Computed values

At the rev-vdW-DF2 level, HCO adsorbed on Mo(110) already carrying 5.3 I adatoms per square nanometre (surface cell area 1.12 nm²) shows a shortest bond from adsorbate C to surface Mo of 2.10 Å, a shortest bond from adsorbate O to surface Mo of 2.06 Å, a C-H bond length within the adsorbate of 1.10 Å and a C-O bond length within the adsorbate of 1.42 Å.